First-principles data

| Crystal | Case | Theory | Remark | Minimum Ni–Ni bond length [angstrom] | Longest Ni–Ni bond [angstrom] | Surface–adsorbate Ni–C bond length [angstrom] | Surface–adsorbate Ni–Mo bond length [angstrom] |
|---|---|---|---|---|---|---|---|
| pristine nickel (111) substrate | surface Ni atom (bonded to 9 Ni, and to C and Mo of the adsorbate; 0.1 Å above the adsorbate-free surface's top heavy atom; one of 2 alike) beside reacted Mo(CO)6 (split into C5MoO5 (on Ni) and CO (on Ni)), areal coverage of 1.20 per square nanometer | r2SCAN+rVV10 | other products may be lower | 2.42 | 2.50 | 2.37 | 2.71 |